Computed values

crystal  system  method  remark  formation energy taking HF(g), SiH4(g) and H2(g) as reference states [eV]  change in adsorption energy relative to the clean surface (positive = weaker binding) [eV]
SiF3 adsorbed on Si-precovered Mo(321) with 16.2 Si atoms per nm²  1.11 nm² cell  r2SCAN+rVV10//rev-vdW-DF2  the same calculation in rev-vdW-DF2 missed its lab check on clean surfaces  -4.58  1.24